DFT results

SiH3SiH2SiH2 adspecies on the Si-terminated (011) surface of IrSi (cell axes b < a < c) by rev-vdW-DF2 (remark: this method missed its lab check; an adsorbate has partly split; some starts fell apart, so it may be short-lived) => E_f (vs. SiH4(g), H2(g)) -2.20 eV